Computed values

With r2SCAN+D4, we obtain for a substitutional Ga impurity at the Zn site (GaZn) in ZnInAsSe (R3m, #160) (1 in 7) a calculated widest DOS gap near the Fermi level E$_F$ of 0.368 eV and a calculated E$_{gap}$ (HOMO-LUMO) of 0.000 eV.
With DFT (PBEsol), we obtain for the mercury zinc sulfide HgZn$_2$S$_3$ (Pmm2, #25) a calculated widest DOS gap near the Fermi level E$_F$ of 0.847 eV and a calculated E$_{gap}$ (HOMO-LUMO) of 0.847 eV.
With rev-vdW-DF2, we obtain for a neutral vacant P site (VP) (4-fold site) in lithium gold phosphide LiAuP$_2$ (Cc, #9) (32-atom cell) a calculated widest DOS gap near the Fermi level E$_F$ of 0.470 eV and a calculated E$_{gap}$ (HOMO-LUMO) of 0.000 eV.
With HSE06 hybrid DFT, we obtain for neutral Al on the As site (AlAs) (site 4 of 7) in Al$_8$As$_7$Sb (Cm, #8) (32-atom cell) (remark: doubtful: the moment doesn't fit the electron count, so bands are partly filled on this k-mesh) a calculated widest DOS gap near the Fermi level E$_F$ of 0.696 eV, a calculated E$_{gap}$ (HOMO-LUMO) of 0.000 eV, a net magnetic moment of the simulation cell (spin only) of 1 μB and a maximum spin magnetic moment on a single atom of 0.087 μB.
With HSE06 hybrid DFT, we obtain for a substitutional P impurity at the S site (PS) in W$_2$STe$_3$ (Pmn2$_1$, #31) (1 in 4) a calculated widest DOS gap near the Fermi level E$_F$ of 0.465 eV and a calculated E$_{gap}$ (HOMO-LUMO) of 0.000 eV.
With DSH+SOC, we obtain for a substitutional Tl impurity at the In site (TlIn) in mercury indium aluminum chloride Hg$_2$InAlCl$_4$ (Cm, #8) (1 in 4) a calculated widest DOS gap near the Fermi level E$_F$ of 1.774 eV and a calculated E$_{gap}$ (HOMO-LUMO) of 1.774 eV.
With HISS, we obtain for a substitutional Sn impurity at the Sc site (SnSc) (site 2 of 2) in bixbyite scandium oxide (1 in 16) a calculated widest DOS gap near the Fermi level E$_F$ of 4.330 eV, a calculated E$_{gap}$ (HOMO-LUMO) of 1.449 eV, a net magnetic moment of the simulation cell (spin only) of 1 μB and a maximum spin magnetic moment on a single atom of 0.253 μB. As measured, undoped Sc2O3 (Ia-3) has a band gap of 6.0 eV (approximate).
Calculations on a V_Sb× center in triclinic Ag2AlS4Sb (#1) (32-atom cell) with DFT (PBEsol) yield a calculated widest DOS gap near the Fermi level E$_F$ of 1.092 eV and a calculated E$_{gap}$ (HOMO-LUMO) of 0.000 eV.
With SCAN, we obtain for a substitutional Lu impurity at the Ca site (LuCa) in grossite (calcium dialuminate) (1 in 4) a calculated widest DOS gap near the Fermi level E$_F$ of 4.572 eV and a calculated E$_{gap}$ (HOMO-LUMO) of 0.000 eV.
Calculations on Cd$_3$Hg$_2$Se$_2$Te$_3$ (Cm, #8) with HSE06 hybrid DFT yield a calculated widest DOS gap near the Fermi level E$_F$ of 0.693 eV and a calculated E$_{gap}$ (HOMO-LUMO) of 0.693 eV.
Calculations on a substitutional P impurity at the S site (P$_{\mathrm{S}}$) (next to 3 Pt) in a sheet of VPt$_3$S$_2$Se$_6$ (1 in 6) with HSE06 hybrid DFT yield a calculated widest DOS gap near the Fermi level E$_F$ of 0.553 eV, a calculated E$_{gap}$ (HOMO-LUMO) of 0.553 eV, a net magnetic moment of the simulation cell (spin only) of 2 μB and a maximum spin magnetic moment on a single atom of 1.283 μB.
Calculations on a substitutional In impurity at the Zr site (InZr) in strontium zirconate (Pnma, #62) (1 in 8) with optB88-vdW yield a calculated widest DOS gap near the Fermi level E$_F$ of 3.723 eV and a calculated E$_{gap}$ (HOMO-LUMO) of 0.000 eV.